Computed values

beta-Ga2O3, K_{Ga} center, octahedral Ga site, -2 charge state; HSE; smallest eigenvalue of the on-site force-constant matrix of K: 7.6 eV/Å²; middle eigenvalue of the on-site force-constant matrix of K: 12.1 eV/Å²; on-site force constant of K along the stiffest direction: 13.5 eV/Å²